Simulation summary

With DFT-PBEsol, we obtain for CrB-type ScSi a phonon-limited electrical resistivity at room temperature in the lowest-resistivity direction of 8.58 μΩ-cm, a ratio of the resistivity along the least conductive direction to that along the most conductive of 5.23 and a 300 K nanowire resistivity for a square cross section 8 nm on a side of 13.3 μΩ-cm.
With DFT-PBEsol, we obtain for ScZrN₂ in P4/mmm a phonon-limited electrical resistivity at room temperature in the lowest-resistivity direction of 9.32 μΩ-cm, a ratio of the resistivity along the least conductive direction to that along the most conductive of 1.07, an electron-phonon resistivity at 77 K in the Ziman approximation of 0.47 μΩ-cm, a phonon-limited temperature coefficient of resistivity α (300 K) of 0.49 % per K, an electron momentum relaxation time at room temperature (Drude model) of 11.2 fs and a PBEsol plasma energy of 6.68 eV.
With DFT-PBEsol, we obtain for MgGa₂ in P6₃/mmc a phonon-limited electrical resistivity at room temperature in the lowest-resistivity direction of 16.80 μΩ-cm, a ratio of the resistivity along the least conductive direction to that along the most conductive of 1.25, a 300 K nanowire resistivity for a square cross section 8 nm on a side of 30.0 μΩ-cm and a phonon-limited resistivity–density product at room temperature of 88.7 μΩ cm g/cm³.
Calculations on SrYS₂ in P4/nmm with DFT-PBEsol yield a phonon-limited electrical resistivity at room temperature in the lowest-resistivity direction of 43.69 μΩ-cm, a ratio of the resistivity along the least conductive direction to that along the most conductive of 7.29 and a 300 K nanowire resistivity for a square cross section 8 nm on a side of 61.4 μΩ-cm.
Calculations on SrAu₅ in P6/mmm with DFT-r2SCAN yield a phonon-limited electrical resistivity at room temperature in the lowest-resistivity direction of 8.68 μΩ-cm, a ratio of the resistivity along the least conductive direction to that along the most conductive of 2.93, a ρ_ph(77 K) from Ziman's formula with r2SCAN of 3.65 μΩ-cm, a phonon-limited temperature coefficient of resistivity α (r2SCAN, 300 K) of 0.34 % per K, a Drude relaxation time at room temperature (r2SCAN) of 8.2 fs and a r2SCAN plasma frequency of 6.22 eV.
With DFT-r2SCAN, we obtain for Li2CuSn2 in I41/amd a phonon-limited electrical resistivity at room temperature in the lowest-resistivity direction of 11.45 μΩ-cm, a ratio of the resistivity along the least conductive direction to that along the most conductive of 1.27, a ρ_ph(77 K) from Ziman's formula with r2SCAN of 1.90 μΩ-cm, a phonon-limited temperature coefficient of resistivity α (r2SCAN, 300 K) of 0.369 % per K, a Drude relaxation time at room temperature (r2SCAN) of 15.4 fs and a r2SCAN plasma frequency of 5.07 eV.
With DFT-r2SCAN, we obtain for LiPt3Sn2 in R-3m a phonon-limited electrical resistivity at room temperature in the lowest-resistivity direction of 10.31 μΩ-cm.
Calculations on ThBeSi in P63/mmc with DFT-PBEsol yield a phonon-limited electrical resistivity at room temperature in the lowest-resistivity direction of 9.65 μΩ-cm, a ratio of the resistivity along the least conductive direction to that along the most conductive of 1.46, an electron-phonon resistivity at 77 K in the Ziman approximation of 1.27 μΩ-cm, a phonon-limited temperature coefficient of resistivity α (300 K) of 0.41 % per K, an electron momentum relaxation time at room temperature (Drude model) of 47.6 fs and a PBEsol plasma energy of 3.09 eV.